First-principles data

Calculations on Ca1 Ni2 O7 Sn2 in I4/mmm, no. 139 with PBEsol+U (remark: not the ground state) yield a net magnetic moment of 0.33 μB/atom.
With LDA, we obtain for MnCoTe in F-43m (+3% uniaxial strain along [111]) a net magnetic moment of 1.33 μB/atom.
Calculations on Ga2 Mn1 Pt3 in P$\bar{3}$m1, no. 164 with HSE06 (remark: not the ground state) yield a net magnetic moment of 0.74 μB/atom.
Calculations on Mo1 Nb1 Se2 Te2 in P3m1, no. 156 with HSE12s yield a net magnetic moment of 0.16 μB/atom.
With r²SCAN, we obtain for Fe3 Ga1 Ir4 in P4/mmm, no. 123 a net magnetic moment of 1.65 μB/atom.
With HSE06+D3(BJ), we obtain for Cr1 Cu1 Si2 Te6 in R3, no. 146 a net magnetic moment of 0.16 μB/atom.
Calculations on Fe1 Mn4 in I4/m, no. 87 (at p = 12 GPa) with LDA yield a net magnetic moment of 0.00 μB/atom.
With PBEsol, we obtain for Be1 Mn3 Se4 in R3m, no. 160 (same cell size and shape as BeZn$_3$Se$_4$) a net magnetic moment of 1.72 μB/atom.